PBEsol on HSE06 geometries run on diamond cubic elemental silicon, point defect Fe_Si, charge 0, spin 2, about Cs symmetry, nucleus: Si with 4 Si at 2.33 to 2.36 Å, 3.9 Å from the atom with the most spin, mean of 2 alike (remark: not a gapped ground state in this method) finished: net spin on the atom (in its Voronoi cell) = 0.034 electrons